{"formula": "Ti₆ZrMoC₄", "sg": "R3m, rhombohedral", "xc": "PBEsol", "resistivity at 300 K [μΩ cm]": 93.6}
{"formula": "In3GaSe3S", "sg": "R3m", "case": "+4.5% shear strain between [1-100] and [0001]", "xc": "rVV10", "energy relative to the unstrained cell [meV/atom]": 1.394, "shear stress [GPa]": 0.305}
{"formula": "TiCuIn", "sg": "P6₃/mmc, hexagonal", "xc": "SCAN+rVV10", "volume [Å³ per atom]": 16.2}
{"formula": "Pb2SSe", "sg": "C2/m", "xc": "PET-OMAD-S (machine-learned potential)", "lowest optical phonon at the zone centre (negative if imaginary) [cm⁻¹]": 36.23}
{"formula": "In₂Ga₂PAs₃", "sg": "R3m, rhombohedral", "case": "(101̄0) plane strained biaxially by +2%", "xc": "PBEsol", "energy relative to the unstrained cell [meV/atom]": 7.296, "mean in-plane stress, positive in tension [GPa]": 2.335}
{"formula": "L10 NiFe", "sg": "P4/mmm, tetragonal", "case": "[001]–[100] shear strain: +3.6%", "xc": "EAM (force field)", "lowest optical phonon at the zone centre (negative if imaginary) [cm⁻¹]": 192.7}
{"formula": "Ga₅AlN₂P₄", "sg": "P3m1, trigonal", "case": "(112̄0) plane strained biaxially by -1.6%", "xc": "r²SCAN", "volume [Å³ per atom]": 16.9}
{"formula": "HfMnGa", "sg": "I4mm, tetragonal", "xc": "HSE06", "lowest optical phonon at the zone centre (negative if imaginary) [cm⁻¹]": 155.9}
{"formula": "K₂Li₄BiAs", "sg": "Pmm2, orthorhombic", "xc": "rVV10", "shear modulus (Hill average) [GPa]": 11.05, "Young's modulus (Hill average) [GPa]": 27.55, "highest zone-centre vibration of the computed cell [cm⁻¹]": 410.9, "energy of mixing from KLi2As and KLi2Bi in the Pmmn structure [meV/atom]": 11.12, "Poisson's ratio (Hill average)": 0.247, "longitudinal speed of sound in a polycrystal [km/s]": 3.269}
{"formula": "TiSi₄C₅", "sg": "Cm, monoclinic", "xc": "LDA", "remark": "doubtful: it includes the strain energy of another functional's geometry", "formation energy [eV per atom]": 0.52}
{"formula": "In₃GaN₂As₂", "sg": "Cm, monoclinic", "xc": "r²SCAN", "volume [Å³ per atom]": 19.8}
{"formula": "Cd4SSeTe2", "sg": "I-42m", "xc": "Stillinger-Weber (force field)", "shear modulus (Hill average) [GPa]": 25.46, "Young's modulus (Hill average) [GPa]": 64.96, "elastic constant C11 [GPa]": 74.83, "elastic constant C12 [GPa]": 32.49, "elastic constant C13 [GPa]": 35.70, "elastic constant C33 [GPa]": 77.45}